Computed values

Formula & Case & Method & Remark & Result \\
\hline
gaseous CuCl(PMe3) & name: chloro(trimethylphosphine)copper & B2GP-PLYP-D3(BJ)//ωB97X-D3(BJ) & not checked against measurements; the ion is at best metastable; a dipole-bound anion wouldn't show in this basis & adiabatic electron affinity E$_{ea}$ -0.68 eV \\
amorphous Si3N4 with 4.3 NH2 and 4.3 NH per nm² & reaction [CHO2]* + Ru(EtCp)2 → EtCp* + [CHO2]Ru(EtCp) (Ru(EtCp)2 = bis(ethylcyclopentadienyl)ruthenium) at a full inhibitor layer of HCOOH (bound by HCOOH + NH2* → CHO2* + NH3; 4.3 per nm²), less one molecule per cell,, 1.16 nm² cell & optB88-vdW//r2SCAN+rVV10 & not checked against measurements; a higher saddle may lie on the way; crowded by its periodic images; from a constrained structure, not a true saddle; its edge-sharing tetrahedra may be unusually reactive; one patch of a glass that a learned potential made; the slab has a lower form & E$_{TS}$ − E$_{IS}$, with the adsorbed state as initial state (IS) 4.16 eV \\
dissociation of adsorbed CH$_2$N into adsorbed CH$_2$ and N on Co(0001) & - & optB88-vdW//rev-vdW-DF2 & not checked against measurements & ΔE$_{rxn}$ (species adsorbed separately) 0.20 eV \\
elementary step HCl* → Cl* + H* on the Al-terminated (110) surface of γ-phase TiAl & - & rev-vdW-DF2 & - & r(Cl···H) of the scissile bond in the transition structure 1.45 Å; ν‡ (magnitude of the imaginary frequency, fixed slab) 173 1/cm; q$_{ads}$(TS), net Bader charge -0.35 e; ZPE difference between transition state and initial state -0.06 eV \\
gas-phase reaction between MoOF$_4$ and HCl yielding the addition product Mo(OH)ClF$_4$ & - & transition-state theory with Eckart tunneling on CCSD(T)//ωB97X-D3(BJ) & not checked against measurements; may be far slower at low pressure; its basis overbinds saddles with such heavy atoms, so the barrier is probably too low & log10 k$_{HPL}$ at 100 °C (k in cm³/molecule/s) -30.1; log10 k$_{HPL}$ at 200 °C (k in cm³/molecule/s) -26.6; log10 k$_{HPL}$ at 300 °C (k in cm³/molecule/s) -24.2; log10 k$_{HPL}$ at 400 °C (k in cm³/molecule/s) -22.5 \\
Cl on O's site in amorphous In-Ga-Zn oxide (In:Ga:Zn = 2:1:1) & at an O site originally bonded to Ga at 1.83 Å, Ga at 1.84 Å, Zn at 2.03 Å, Fermi level at the conduction band minimum, against ½Cl2 and ½O2 & DD-PBE0 & a learned potential made the glass; not checked against measurements; one site in one model & formation energy in charge state +1 2.51 eV; formation energy in charge state -1 3.46 eV \\
dissociation of adsorbed HN(CH$_3$)$_2$ into adsorbed CH$_3$NHCH$_2$ and H on W(110) & - & r2SCAN+rVV10//rev-vdW-DF2 & not checked against measurements & ΔE$_{rxn}$ (species adsorbed separately) -0.94 eV \\
2H-WSe$_2$ & Ru substitutional on W & DD-RSH-CAM & less sure for a partly filled d or f shell & (+/0) defect level above the top of the valence band 0.49 eV; (+/0) defect level below the bottom of the conduction band 1.02 eV \\